Computed values

the reaction Si3H8* → SiH3SiHSiH3* + H* on Si-terminated NiSi2(111) precovered with 15.6 Si per nm², 1.15 nm² cell / harmonic transition-state theory on r²SCAN+rVV10//rev-vdW-DF2 (remark: the same calculation in rev-vdW-DF2 missed its lab check on clean surfaces' barriers) / base-10 logarithm of the forward reaction rate constant in s⁻¹ at 200 °C 6.2 / base-10 logarithm of the forward reaction rate constant in s⁻¹ at 300 °C 7.3 / base-10 logarithm of the forward reaction rate constant in s⁻¹ at 400 °C 8.2 / base-10 logarithm of the reactive sticking coefficient at 300 °C -5.5
Mo3Si (Pm-3n), randomly placed F atoms on Mo sites, 6.2 per 100 lattice sites, or 8% of the Mo sites / r²SCAN on PBEsol geometries (remark: many defects may have changed form on relaxing) / approximate Si share of the projected DOS at the Fermi level 2 % / approximate Mo share of the projected DOS at the Fermi level 96 % / approximate F share of the projected DOS at the Fermi level 1 %
aqueous conversion of [Ti(C6H4O2)2(OH)(H2O)]⁻ (octahedral, singlet, ligand bound by 4 phenolic O) to [Ti(C6H4O2)(C6H5O2)(OH)2(H2O)]⁻ (octahedral, singlet, ligand bound by 3 phenolic O, protonated at phenolic O), balanced by liquid water; ligand, in any protonation state: catecholate / ωB97M-V/SMD//B3LYP-D4 with 12 explicit outer waters and a learned potential's vibrations (remark: not checked against measurements; unsure by about 10 kJ/mol) / standard-state Gibbs free energy change (25 °C) 11.0 kJ mol⁻¹
h-BN (P63/mmc), C on B's site next to Mg on B's site, at the measured lattice, charge -1, spin 1/2, about C1 symmetry, nucleus: N with 1 C at 1.41 Å and 2 B at 1.43 to 1.46 Å, 1.41 Å from the atom with the most spin / r²SCAN on HSE06 geometries (remark: this charge is never the stable one) / ¹⁴N NQCC 1.88 MHz / Voronoi spin population of the atom 0.013 electrons
reaction Ir(C2H4)2(acac)* → Ir(C2H4)(acac)* + C2H4* on Ir(211) precovered with 5.5 H per nm², 1.82 nm² cell, acac: acetylacetonate / r²SCAN+rVV10//rev-vdW-DF2 (remark: the same calculation in rev-vdW-DF2 missed its lab check on clean surfaces' barriers; DFT didn't follow the whole path) / activation energy (E_a) relative to the adsorbed reactant state 0.15 eV / transition-state energy referenced to the vapour-phase reactant -2.47 eV
amorphous oxide of In and Ga in the atomic ratio 3:1, O atom (bonded to 3 In and 1 Ga; 2.72 Å from the defect) at an O vacancy holding one H (charge +1; as H on metal; the missing O was bonded to 3 In and 1 Ga; nearest metals Ga at 1.8 Å, In at 2.2 Å, In at 2.3 Å, In at 2.8 Å and Ga at 3.4 Å) / r²SCAN (remark: not checked against measurements; a learned potential made the glass; without the cell's charged background, about 0.2 eV higher per unit of positive charge; with the core hole its sign may differ) / O 1s XPS binding energy shift (initial-state approximation) referenced to the mean of all O sites in the defect-free film -0.07 eV / initial-state chemical shift of the O 1s XPS binding energy from the same atom's defect-free value 0.07 eV
pristine Cu(111), I atom (in BI; bonded to B) of reacted BI3 (split into BI (on Cu) and 2 × I (on Cu)), coverage 1.14 per nm² / RPBE ΔSCF on r²SCAN+rVV10 geometries (remark: its lab check passed, but had no case like this; other products may be lower) / I 3d5/2 binding energy (referenced to the Fermi level, calibrated to one measured line) 619.67 eV
rutile GeO2 (P42/mnm) with Si at 6.25% of the Ge positions and a dopant density of 2.2 × 10²¹ /cm³, periodic array of neutral dopants, at the undoped r2SCAN lattice, no spin-orbit coupling / r²SCAN (remark: not checked against measurements) / free carriers per dopant in the host bands 0.00
Ti diffusion along the Σ5 (001) twist grain boundary in fcc Rh / RPBE (remark: the same calculation in r2SCAN missed its lab check; may depend on the cell's width) / segregation energy referenced to the solute's lowest-energy site in bulk Rh (negative values favor segregation) -0.14 eV
cubic diamond (carbon), Be at a substitutional site (Be_C), charge -1, spin 1/2, about C3v symmetry, nucleus: C with 4 C at 1.53 to 1.55 Å, 4.02 Å from the atom with the most spin, mean of 3 alike / PBEsol on HSE06 geometries / ¹³C isotropic hyperfine parameter a_iso 5.72 MHz / axial component b of the carbon-13 hyperfine tensor (A∥ = a + 2b) 2.92 MHz / Voronoi spin population of the atom 0.020 electrons
α-Al2O3 (R-3c), Zn on Al's site next to interstitial Cu, charge +1, spin 1/2, about C1 symmetry, nucleus: Cu with 6 O at 1.95 to 2.09 Å, 1 Zn at 2.18 Å and 1 Al at 2.28 Å, part of the defect and with the most spin / PBEsol on HSE06 geometries / Voronoi spin population of the atom 0.560 electrons
Cd-substituted GaAlAs2 (P-4m2, 3.12% of Al atoms replaced, dopant density 3.4×10²⁰ cm⁻³), ordered alloy, periodic array of neutral dopants, at the undoped r2SCAN lattice, no spin-orbit coupling / r²SCAN (remark: the same calculation in HSE06 missed its lab check) / optical bandgap increase with E_F lowered rigidly in the undoped host bands to give the same hole count 0.169 eV / hole optical mass from rigid-band filling of the pure host to the same carrier concentration 0.467 m0 / unscreened plasma frequency ħω_p (rigid-band model of the undoped host, same hole density) 1.00 eV